* CuCsP2S6 [No. 140], ISPIN = 1: r2SCAN E_form -0.49 eV/atom